Calculated properties

According to rev-vdW-DF2//r2SCAN+rVV10, the reaction HfCp(NMe2)3 → C11H22HfN3* + H* (by C-H scission; HfCp(NMe2)3 = (cyclopentadienyl)tris(dimethylamido)hafnium) on clean Cu(111) (0.88 nm² supercell) (remark: not checked against measurements) has an energy of the adsorbed products relative to the separated reactants of -0.50 eV. According to r2SCAN+rVV10//rev-vdW-DF2, surface decomposition of SiHI2* to SiHI* + I* on the Si termination of Mo3Si(110) (remark: not checked against measurements) has a reaction energy relative to isolated adsorbed species, without coadsorbate interactions of -0.07 eV. At the optB88-vdW//rev-vdW-DF2 level, the reaction Al(CH3)2F* → Al(CH3)2* + F* on Mo(111) (remark: this method puts whole depositions too far uphill) shows a reaction energy relative to isolated adsorbed species, without coadsorbate interactions of 0.57 eV. At the rev-vdW-DF2 level, the reaction Ta(NH)Cl4* → TaCl4* + NH* on N-terminated ε-TaN(10-11) (remark: this method puts whole depositions too far uphill; a bond is so stretched that an adsorbate may be little more than its pieces) shows a reaction energy relative to isolated adsorbed species, without coadsorbate interactions of -0.63 eV. At the r2SCAN+rVV10//rev-vdW-DF2 level, the reaction AlCl* + H* → Al* + HCl* on Al-terminated γ-TiAl(110) (remark: this method puts whole depositions too far uphill; the slab's lower magnetic state isn't used) shows a reaction energy relative to isolated adsorbed species, without coadsorbate interactions of 2.75 eV. At the r2SCAN+rVV10//rev-vdW-DF2 level, the surface reaction RuO(OH)(ads) + H(ads) → RuO(ads) + H2O(ads) on Ru(10-15) (remark: this method puts whole depositions too far uphill) shows a reaction energy relative to isolated adsorbed species, without coadsorbate interactions of 0.43 eV. At the RPBE//r2SCAN+rVV10 level, the reaction PhNMe2 → C8H10N* + H* (by C-H scission, on the surface's metal atoms; PhNMe2 = N,N-dimethylaniline) on bare TiN(100) (1.16 nm² cell) (remark: not checked against measurements) shows a ΔEr for forming the adsorbed products from the non-interacting reactants, with the surface annealed of 1.39 eV. At the PBE0-D3(BJ) on r2SCAN+rVV10 geometries level, the reaction B-C + HF → B-F + H-C of one molecule with one B-C bond in a-SiBCN (8 at.% H, Si28B24N54C8H10 supercell) (one 1.55 Å bond picked for low TS energy, with 2 N and 1 C on the attacked B and 3 B and 1 Si on the leaving C, whose other bonds make 93°, 99° and 105° with the reacting bond) (remark: the same calculation in r2SCAN+rVV10 missed its lab check on reaction energies; the glass is a bond-switching model; this glass's gap and easiest reactions may be those of defects) shows a ΔEr with respect to the isolated gas molecule and the empty glass host (exothermic if < 0) of -0.44 eV. At the r2SCAN+rVV10//rev-vdW-DF2 level, the bond scission of adsorbed SiCl(CH3)3 that gives Si(CH3)3* and Cl* on iridium (111) (remark: not checked against measurements) shows a reaction energy relative to isolated adsorbed species, without coadsorbate interactions of -0.87 eV. At the HSE06-D3(BJ)//r2SCAN+rVV10 level, the reaction Ru(tmm)(CO)3 → Ru(tmm)(CO)2* + CO (Ru(tmm)(CO)3 = tricarbonyl(trimethylenemethane)ruthenium) on β-Si3N4(0001) with mixed OH/NH termination (6.0 and 6.0 groups per nm², respectively) (1.50 nm² supercell) (remark: not checked against measurements; the slab has a lower form) shows an energy of the adsorbed products relative to the separated reactants of 0.56 eV, a reaction energy to the fully separated products, referenced to the separated reactants of 0.79 eV and a by-product desorption energy of 0.23 eV. At the HSE06-D3(BJ)//r2SCAN+rVV10 level, the reaction [C4H9S]* + Hf(NMe2)4 → NMe2* + [C4H9S]Hf(NMe2)3 (Hf(NMe2)4 = tetrakis(dimethylamido)hafnium) at a full inhibitor layer of butanethiol (bound by BuSH + OH* → C4H9S* + H2O; 3.3 per nm²) on a-HfO2 (6.7 OH/nm²) (1.19 nm² supercell) (remark: not checked against measurements; one patch of a glass that a learned potential made) shows an energy of the adsorbed products relative to the separated reactants of -0.31 eV and a reaction energy to the fully separated products, referenced to the separated reactants of 0.14 eV. According to RPBE//rev-vdW-DF2, cyclo[CH2CH2CH2CH2CH2]* → cyclo[CH2CH2CH2CH2CH]* + H* on Rh(111) (remark: not checked against measurements) has a reaction energy relative to isolated adsorbed species, without coadsorbate interactions of 0.35 eV.